Simulation summary

We ran optB88-vdW//rev-vdW-DF2 on the reaction Rh(cyclo[CH2CHCHCHCHCH])(MeCp)* → Rh(MeCp)* + cyclo[CH2CHCHCHCHCH]* on Rh(211) (remark: this method puts whole depositions too far uphill; a bond is so stretched that an adsorbate may be little more than its pieces) and found that its energy of reaction with all species adsorbed separately is -0.38 eV.

When an N atom (bonded to 2 C and Hf) of intact adsorbed Hf(NMe2)4 on amorphous InGaZnO₄ with a surface OH density of 6.9 nm⁻² (surface coverage 0.86 nm⁻²) is calculated with PBEsol ΔSCF on r2SCAN+rVV10 geometries (remark: not checked against measurements; one small patch, and a learned potential made the glass; the surface is metastable, as it has a lower form), the N 1s BE shift from N attached to 2 C and one Hf in TDMAHf vapor is -0.64 eV.

We ran r2SCAN-D4/SMD//B3LYP-D4 on the aqueous oxidation of the Si-Si bond of Si(OH)-Si across the dimer of a nine-atom cage cut from Si(100) and capped with H (a cluster model of silicon) by peracetic acid (3 further explicit waters, etchant at 1 mol/L, multistep oxidation) (remark: this method missed its lab check) and found that its ΔG of the reactant complex vs. separated reactants (25 °C) is 11.4 kJ mol⁻¹, its Gibbs free energy of the intermediate (adduct) relative to the separated reactants at 25 °C is 52.9 kJ mol⁻¹, its free energy of the second transition state (formation of the Si-O bond with cleavage of the Si-Si and O-O bonds) with respect to the isolated reactants at 25 °C is 43.2 kJ mol⁻¹ and its ΔG(separated reactants → product complex) at 25 °C is -483.0 kJ mol⁻¹.

We ran PBEsol on r2SCAN geometries on the model's 8 Al atoms bonded to four O and one N in the amorphous Al2O3 in a stack of amorphous Al2O3 between TiN(001) electrodes (remark: atoms' shifts narrowly missed their lab check; one small model of the interface; the stack has a lower, rebuilt form; the shift's zero is unsure by a few tenths of an eV; the frozen core made Al's shifts 12% off in test molecules) and found that its average initial-state contribution to the Al 2p binding-energy shift, measured from the mean line 3 to 5.5 Å into the amorphous Al₂O₃ from the metal is -0.06 eV, its lowest Al 2p binding energy shift without final-state screening, with zero at the mean line in amorphous Al₂O₃ at a distance of 3 to 5.5 Å from the metal is -0.52 eV and its upper end of the range of initial-state Al 2p XPS shifts relative to the mean line 3 to 5.5 Å away from the metal in amorphous Al₂O₃ is 0.35 eV.

When the gas-phase oxidative addition RhCl(PF3) + H2 → RhH2Cl(PF3) is calculated with PBE0-D3(BJ) on a saddle from the learned potential OrbMol-v2 (remark: not checked against measurements; DFT didn't confirm this saddle), the electronic energy of the transition state for step 2 of 2 on the singlet pathway relative to the separated reactants is -95.2 kJ mol⁻¹.

We ran r2SCAN ΔSCF on r2SCAN+rVV10 geometries on a Cl atom (in Cl4Ta; bonded to Ta, and to Si of the surface) of reacted TaCl5 (split into Cl4Ta (on Si) and Cl (on Si)) on clean Si(100)-p(2×2) with buckled dimers (surface coverage 0.85 nm⁻²) (remark: not checked against measurements; other products may be lower) and found that its ΔBE(Cl 2p3/2) relative to the site-averaged value for Cl bonded to Ta in gas-phase TaCl₅ is -1.31 eV, its initial-state part of the Cl 2p3/2 shift (relative to Cl bonded to Ta in gaseous TaCl5, the mean over its unlike such atoms) is 0.58 eV and its final-state (screening) part of the Cl 2p3/2 shift (relative to Cl bonded to Ta in gaseous TaCl5, the mean over its unlike such atoms) is -1.89 eV.

When gaseous SnBrI⁻ (doublet, anion of: bromoiodotin) is calculated with ωB97X-D3(BJ), the zero-point vibrational energy is 0.027 eV.

We ran PBE0-D3(BJ)//ωB97X-D3(BJ) on the gas-phase dissociative electron attachment e⁻ + TeCl(NHMe) → TeCl + NHMe⁻ (remark: not checked against measurements) and found that its thermochemical onset at 0 K is 1.86 eV.

When As on In's site in CuAu-I ordered InGaAs2 (space group P-4m2) (net spin 0 μB at charge +2 and 1 μB at charge +1) is calculated with DD-r2SCAN (remark: such values missed their lab check), the ΔE_rel at q = +2, initial geometry q = +1 is 0.17 eV, the Huang–Rhys factor in charge state +2, starting from the geometry of charge state +1 is 9.7, the 1D effective phonon energy ħΩ, charge +2, +2/+1 CCD is 16 meV, the ΔE_rel at q = +1, initial geometry q = +2 is 0.18 eV, the Huang–Rhys factor in charge state +1, starting from the geometry of charge state +2 is 10 and the 1D effective phonon energy ħΩ, charge +1, +2/+1 CCD is 17 meV.

When a Sn_Hf-V_O pair in baddeleyite-type HfO₂ (charge 0, on the O site with 3 Hf at 2.04 to 2.14 Å, atom: Sn with 5 O at 2.12 to 2.38 Å, part of the defect) is calculated with PBEsol ΔSCF on r2SCAN geometries (remark: such values missed their lab check, which had only other elements), the ΔEB(Sn 3d) relative to Sn_Hf (q = 0) is -0.68 eV.

When the hydrolysis of the Si-Si bond in SiF₃-Si(SiH₃)₃ (a cluster model of silicon) in aqueous solution (associative pathway in pure water, 3 extra explicit H2O) is calculated with LC-ωPBE-D3(BJ)/SMD//B3LYP-D4 (remark: this method missed its lab check), the ΔG(separated reactants → product complex) at 25 °C is -77.4 kJ mol⁻¹.

When *CH₃CH → *CH₃C + *H on C54-TiSi₂(111) (Si-terminated) is calculated with rev-vdW-DF2, the C-H separation at the saddle point for the dissociating bond is 1.66 Å, the ν_imag of the transition state (magnitude, slab frozen) is 915 cm⁻¹, the net Bader charge of the adsorbate at the transition state is -1.71 e and the ZPE difference between transition state and initial state is -0.14 eV.